Calculated properties

Within HISS+SOC, the (11-20) face of ordered Ga0.75Al0.25P0.25Sb0.75 (P3m1, trigonal) (t_film = 6.3 Å) (remark: doubtful: this k-mesh is coarse for a metal) is found to have a valence band maximum below the vacuum level of 5.57 eV. Within HSE06, a neutral native B interstitial (B_i) in Ni2B (Pnma, orthorhombic) (24-atom supercell) is found to have a density of states within about 0.4 eV of the Fermi energy of 0.288 states/eV per atom. The (110) face of LaAuCuGa2 (P4/nmm, tetragonal) (t_film = 4.3 Å) was studied in SOGGA, where its work function equals 3.87 eV. A neutral Sn vacancy (next to 4 Ge) in SnSiGe2 (Amm2) (32-atom cell, from the pure elements) was studied in PBEsol (remark: doubtful: the cell, or its vacuum, may be too small for this result), where its formation enthalpy equals 2.23 eV. Sr3Ca3HfO8 (C2/m) was studied in LDA (remark: doubtful: it includes the strain energy of another functional's geometry), where its formation energy from the elements equals -3.35 eV per atom. Within HSE06, TaWN (P31m, trigonal) is found to have a computed band-gap energy of 0.00 eV. Within HSE06, the (100) face of Cd2ZnS2Te (Imm2, orthorhombic) (t_film = 6.2 Å) (remark: doubtful: the cells may differ in a second way, such as a distortion that only some of them made, so their differences needn't come from the stated change) is found to have a computed smallest direct gap of 2.341 eV. A neutral Sb vacancy in MnSnSb2O8 (Cmmm) (24-atom cell, from the pure elements) was studied in HSE06 (remark: not the ground state; doubtful: it includes the strain energy of another functional's geometry), where its formation enthalpy equals 9.05 eV. Within optB88-vdW, a neutral H interstitial in Ir3PtAl4 (P4/mmm) (32-atom cell) is found to have a density of states within about 0.4 eV of the Fermi energy of 0.212 states/eV per atom. Within HSE06, CuAg3Hf2P4 (Cm) (remark: doubtful: it includes the strain energy of another functional's geometry) is found to have a formation energy from the elements of -0.51 eV per atom. Within r2SCAN, the (0001) face of Mg4Cu2Zn (R-3m, rhombohedral) (t_film = 14.1 Å) is found to have a work function of 3.34 eV. The (010) surface of TlF (Pmmn) (13.3 Å film) was studied in WC (remark: doubtful: it includes the strain energy of another functional's geometry), where its surface formation energy equals 0.19 J/m^2.